At the HSE06 ΔSCF on r²SCAN+rVV10 geometries level, a surface O atom (bonded to 3 Hf, and to Ti of the adsorbate; 2.7 Å below the adsorbate-free surface's top heavy atom) beside intact adsorbed Ti(OMe)4 on amorphous HfO2 with 6.7 OH per nm² (coverage 0.84 per nm²) (remark: its lab check passed, but had no case like this; one small patch, and a learned potential made the glass; a bond of the surface opens) shows an O 1s binding energy (referenced to the vacuum level of the adsorbate-free surface, calibrated to one measured line) of 535.29 eV and an O 1s binding energy shift relative to the substrate peak of 0.94 eV.